MoO2Cl2 adsorbed on fluorinated bixbyite In2O3(111) with 10.1 F per nm², coverage 0.56 per nm², intact | r²SCAN+rVV10 (remark: one of several forms of this termination; at best metastable, as a reacted form is lower in r2SCAN+rVV10) | shortest bond from adsorbate Cl to surface In 2.54 angstrom | shortest bond from adsorbate O to surface In 2.46 angstrom | shortest bond from adsorbate Mo to surface O 2.39 angstrom | shortest bond from adsorbate Mo to surface F 2.09 angstrom | largest change in d(Mo–Cl) from the free to the adsorbed molecule 0.260 angstrom | largest change in d(Mo–O) from the free to the adsorbed molecule 0.034 angstrom